Computed values

A Sc-for-Hf substitution complexed with a F-for-O substitution in ordered Hf0.5Zr0.5O2 (#7) (polar orthorhombic phase, Hf and Zr in alternate (001) planes, charge +1, spin 1/2, on the O site with 2 Hf and 1 Zr at a mean 2.11 Å, about C1 symmetry, nucleus: Sc with 6 O at 2.07 to 2.25 Å and 1 F at 2.15 Å, part of the defect, 2.25 Å from the atom with the most spin) was studied in r2SCAN on HSE06 geometries (remark: transition-metal guests' couplings missed their lab check; a lower, rearranged state exists), where its Fermi contact hyperfine coupling of ⁴⁵Sc equals -10.3 MHz and its anisotropic hyperfine constant b of ⁴⁵Sc (A∥ = a + 2b) equals 0.82 MHz.

Within PBEsol on HSE06 geometries, Nb on Zr's site next to Sc on Zr's site in monoclinic ZrO2 (P21/c) (charge +1, spin 1/2, about C1 symmetry, nucleus: Sc with 7 O at 2.12 to 2.31 Å, part of the defect, 2.2 Å from the atom with the most spin) (remark: transition-metal guests' couplings missed their lab check; a lower, rearranged state exists) is found to have a Fermi contact hyperfine coupling of ⁴⁵Sc of -8.70 MHz and an anisotropic hyperfine constant b of ⁴⁵Sc (A∥ = a + 2b) of 0.36 MHz.

Within PBEsol on HSE06 geometries, a Sc-for-Si substitution complexed with a Mg-for-Si substitution in 4H-carborundum (4H polytype, charge -1, spin 1, on the hexagonal site of Si and the quasi-cubic site of Si, about C1 symmetry, nucleus: Sc with 4 C at 2.10 to 2.18 Å, part of the defect, 2.1 Å from the atom with the most spin) (remark: transition-metal guests' couplings missed their lab check; the ground state is unsure) is found to have a Fermi contact hyperfine coupling of ⁴⁵Sc of 1.20 MHz and an anisotropic hyperfine constant b of ⁴⁵Sc (A∥ = a + 2b) of 12.6 MHz.